Computed values

[rev-vdW-DF2] Ge₈SSe₅Te₂ (Pm, no. 6): directional harmonic mean hole mass ⟨1/m_h*⟩⁻¹ = 0.397 m₀
[LDA] Ta₂NbAl₉ (100) (C2/m, no. 12), 12.7 Å thin film: surface energy γ = 2.52 J m⁻²